Crystal & System & Functional & Remark & Result \\
\hline
NH2 adsorbed on Al-terminated Al3Ta(110) & - & rev-vdW-DF2 & - & shortest N–Al bond length between adsorbate and surface 1.99 Å; intramolecular N–H bond length of the adsorbed species 1.03 Å \\
atomic N adsorbed on bare Al(111) & coverage 0.91 per nm² & RPBE & - & shortest bond from adsorbate N to surface Al 1.86 Å \\
N2 adsorbed on amorphous Al2O3 with 7.2 F per nm² & coverage 0.90 per nm², intact & r²SCAN+rVV10 & one small patch, and a learned potential made the glass; the surface is metastable, as it has a lower form & shortest bond from adsorbate N to surface Al 2.23 Å; largest N-N bond length change, adsorbed minus free molecule -0.002 Å \\
CH$_{3}$C(CH$_{3}$)NC(CH$_{3}$)N/NiAl(110) with mixed Al/Ni termination & - & rev-vdW-DF2 & - & shortest N–Al bond length between adsorbate and surface 1.88 Å; shortest C–Ni bond length between adsorbate and surface 2.10 Å; shortest N–Ni bond length between adsorbate and surface 1.95 Å; r$_{max}$(C–C), adsorbate-internal bonds 1.51 Å; d$_{max}$(C-N) within the adsorbate 1.43 Å \\
CH$_{2}$N/RuAl(100) (Al-terminated) & - & rev-vdW-DF2 & - & shortest N–Al bond length between adsorbate and surface 2.00 Å; intramolecular C–H bond length of the adsorbed species 1.10 Å; intramolecular C–N bond length of the adsorbed species 1.28 Å \\
HN(CH3)2 adsorbed on Al-terminated Al3Ti(110) & - & rev-vdW-DF2 & - & shortest N–Al bond length between adsorbate and surface 2.11 Å; intramolecular C–N bond length of the adsorbed species 1.48 Å \\
NH3 adsorbed on Al-terminated θ-CuAl2(001) & - & rev-vdW-DF2 & - & shortest N–Al bond length between adsorbate and surface 2.08 Å; intramolecular N–H bond length of the adsorbed species 1.03 Å \\